Simulation summary

cubic ordered PuSe0.25S0.75 (space group Pm-3m), (001)-plane biaxial strain: +2.4% / HSEsol / calculated band gap: 0.0 eV
orthorhombic CuSc3O (space group Cmcm), at 3 GPa / r2SCAN / density of states within about 0.2 eV of the Fermi level: 0.820 states/eV per atom